{"compound": "PdBa4P2", "space_group": "I-42d", "method": "r2SCAN+rVV10", "vibrational free energy at 50 K [meV per atom]": 18, "vibrational free energy at 100 K [meV per atom]": 10, "vibrational free energy at 200 K [meV per atom]": -21, "vibrational free energy at 298 K [meV per atom]": -64, "vibrational free energy at 600 K [meV per atom]": -238, "vibrational free energy at 1000 K [meV per atom]": -530}
{"compound": "Sr2TiO3F2", "space_group": "P4/nmm", "method": "DFT-r2SCAN", "remark": "without LO-TO splitting", "maximum zone-center phonon frequency (no LO-TO splitting) [cm^-1]": 893}
{"compound": "Nb3CuO8", "space_group": "P2_1/c", "system": "p-type transport", "method": "HSE06+SOC", "remark": "The holes are so heavy that they may hop rather than move in bands, which the calculation assumes", "(PF/τ)_max (300 K) [×10¹⁰ W/(m K² s)]": 5.2, "(PF/τ)_max (600 K) [×10¹⁰ W/(m K² s)]": 5.0, "(PF/τ)_max (900 K) [×10¹⁰ W/(m K² s)]": 4.4}
{"compound": "MnIn2Se3S", "space_group": "P1", "system": "at 300 K", "method": "r2SCAN+rVV10", "median heat-carrier MFP [nm]": 75, "thermal-conductivity-weighted median phonon group velocity [km/s]": 1.8, "median lifetime of heat-carrying phonons [ps]": 36}
{"compound": "hexagonal sodium phosphide", "space_group": "P6_3/mmc", "system": "electrons in the conduction band", "method": "r2SCAN+SOC", "S (300 K, doping 1e+18 cm⁻³) [μV K⁻¹]": -249, "S (300 K, doping 1e+19 cm⁻³) [μV K⁻¹]": -92, "S (300 K, doping 1e+20 cm⁻³) [μV K⁻¹]": -26}
{"compound": "gamma-lithium iron(III) oxide", "method": "r2SCAN+U", "root-mean-square displacement of lithium along the c axis at 298 K [Å]": 0.191, "rms displacement of Li perpendicular to c at 298 K [Å]": 0.093, "root-mean-square displacement of iron along the c axis at 298 K [Å]": 0.067, "rms displacement of Fe perpendicular to c at 298 K [Å]": 0.065, "root-mean-square displacement of oxygen along the c axis at 298 K [Å]": 0.077, "rms displacement of O perpendicular to c at 298 K [Å]": 0.069}
{"compound": "In3AsSe3", "space_group": "Cm", "method": "HSE06+SOC", "relaxation-time-normalized electrical conductivity of the undoped crystal along its most conductive axis at 600 K [×10¹⁸ per Ω m s]": 0.0013, "relaxation-time-normalized electrical conductivity of the undoped crystal along its most conductive axis at 900 K [×10¹⁸ per Ω m s]": 0.042, "undoped conductivity-to-relaxation-time ratio in the second most conductive principal direction at 600 K [×10¹⁸ per Ω m s]": 0.00091, "undoped conductivity-to-relaxation-time ratio in the second most conductive principal direction at 900 K [×10¹⁸ per Ω m s]": 0.029, "undoped electrical conductivity normalised by relaxation time τ (third principal axis, 600 K) [×10¹⁸ per Ω m s]": 0.00067, "undoped electrical conductivity normalised by relaxation time τ (third principal axis, 900 K) [×10¹⁸ per Ω m s]": 0.021}
{"compound": "ScBi3O7", "space_group": "C222_1", "method": "r2SCAN+SOC", "remark": "The undoped crystal's own electrons and holes change the coefficient by 10 μV/K or more up to 10²⁰ per cm³ at 300 K, up to 10²¹ at 600 K and up to 10²¹ at 900 K, and the second set's often at heavier doping and lower temperature too. Those values, of which some even have their sign reversed, hang on the overlap, and on giving electrons and holes the same relaxation time. r2SCAN can close a real gap. HSE06 gives these bands a gap of 0.12 eV", "Seebeck tensor component Scc at 300 K without doping [μV K⁻¹]": 49, "Seebeck tensor component Scc at 600 K without doping [μV K⁻¹]": 98, "Seebeck tensor component Scc at 900 K without doping [μV K⁻¹]": 115}
{"compound": "PdMgF6", "space_group": "P-31c", "method": "DFT-r2SCAN", "constant-volume specific heat capacity at 298 K [J/(g K)]": 0.649}
{"compound": "Al3Zr2C4", "space_group": "P6_3/mmc", "method": "DFT-r2SCAN", "minimum Al–C interatomic distance [Å]": 1.93, "minimum Zr–C interatomic distance [Å]": 2.33}
{"compound": "rock-salt rubidium bromide", "space_group": "Fm-3m", "system": "p-type transport", "method": "HSE06+SOC", "S (300 K, doping 1e+18 cm⁻³) [μV K⁻¹]": 671, "S (300 K, doping 1e+19 cm⁻³) [μV K⁻¹]": 473, "S (300 K, doping 1e+20 cm⁻³) [μV K⁻¹]": 279, "S (300 K, doping 1e+21 cm⁻³) [μV K⁻¹]": 120}
{"compound": "stillwellite-type LaSiBO5", "space_group": "P3_1", "method": "DFT-r2SCAN", "longitudinal piezoelectric e constant maximised over direction [C m⁻²]": 0.37, "highest longitudinal piezoelectric charge constant d [pC/N]": 3.6, "max. piezo charge constant d (shear mode) [pC/N]": 6.2, "absolute value of the hydrostatic piezoelectric modulus dh [pC/N]": 2.0, "effective g33 along the optimum direction [mV m/N]": 33.5, "largest squared thickness coupling factor [%]": 0.6}
{"compound": "Mg3LaAs3", "space_group": "P6_3/mmc", "system": "p-type transport", "method": "r2SCAN+SOC", "remark": "The undoped crystal's own electrons and holes change the coefficient by 10 μV/K or more up to 10¹⁸ per cm³ at 900 K, and the second set's often at heavier doping and lower temperature too. Those values hang on the gap, and on giving electrons and holes the same relaxation time. r2SCAN usually makes a gap too narrow. HSE06 gives these bands a gap of 1.20 eV", "S (300 K, doping 1e+18 cm⁻³) [μV K⁻¹]": 505, "S (300 K, doping 1e+19 cm⁻³) [μV K⁻¹]": 313, "S (300 K, doping 1e+20 cm⁻³) [μV K⁻¹]": 157, "S (300 K, doping 1e+21 cm⁻³) [μV K⁻¹]": 53}
{"compound": "Li4Be3P3O12Cl", "space_group": "P-43n", "system": "electrons in the conduction band", "method": "r2SCAN+SOC", "S (900 K, doping 1e+18 cm⁻³) [μV K⁻¹]": -563, "S (900 K, doping 1e+19 cm⁻³) [μV K⁻¹]": -366, "S (900 K, doping 1e+20 cm⁻³) [μV K⁻¹]": -180}
{"compound": "IrAlYO6", "space_group": "P-31c", "method": "DFT-r2SCAN", "vibrational free energy at 50 K [meV per atom]": 74, "vibrational free energy at 100 K [meV per atom]": 73, "vibrational free energy at 200 K [meV per atom]": 65, "vibrational free energy at 298 K [meV per atom]": 51, "vibrational free energy at 600 K [meV per atom]": -26, "vibrational free energy at 1000 K [meV per atom]": -183}
{"compound": "CrNbF6", "space_group": "P-1", "method": "r2SCAN+U and HSE06", "ε∞": 2.44, "ionic permittivity": 4.07, "refractive index": 1.56, "optical birefringence": 0.069, "below-gap reflectance": 0.048, "electronic polarisability [Å³ per formula unit]": 8.95}